Computed values

gaseous RuH(PF3), name: hydrido(trifluorophosphine)ruthenium
functional: binary-encounter-Bethe (BEB) theory on Hartree-Fock orbitals with an ωB97M-V threshold
remark: not checked against measurements; Hartree-Fock's electronic state may differ from DFT's
Maxwellian electron-impact ionization rate coefficient at T_e = 2 eV: 4.7e-16 m³/s
Maxwellian electron-impact ionization rate coefficient at T_e = 3 eV: 3e-15 m³/s
Maxwellian electron-impact ionization rate coefficient at T_e = 5 eV: 1.7e-14 m³/s
Maxwellian electron-impact ionization rate coefficient at T_e = 10 eV: 7.8e-14 m³/s